compound & case & method & remark & segregation energy from its most stable site in bulk CuAl2 (negative if bound) [eV] \\
\hline
interstitial O at the asymmetric 31° grain boundary (-5 -3 4)/(-3 2 1) in θ-CuAl2 & site ranked 3 of 88 from the most stable by a learned potential, 0.91 solute atoms per nm² & PBEsol & not checked against measurements & 0.04 \\